Calculated properties

[revPBE] Pt2InAs in Pmn21, (100) surface, 7.4 Å film (remark: doubtful: it includes the strain energy of another functional's geometry): E_surf = 0.80 J/m²
[PET-OMat-S (machine-learned potential)] SrB4S7 in Pmn21, No. 31, La_Sr, substituted fraction x = 1/4: ΔE_sub = -0.28 eV